When CaCdNi₅Zn₅ [P3m1] is calculated with MACE-MPA-0 (machine-learned potential) (remark: doubtful: the cell and its end members may not have kept one structure), the excess enthalpy over a mechanical mixture of P3̄m1 Ca₂Ni₅Zn₅ and P3̄m1 Cd₂Ni₅Zn₅ is 1.379 meV per atom.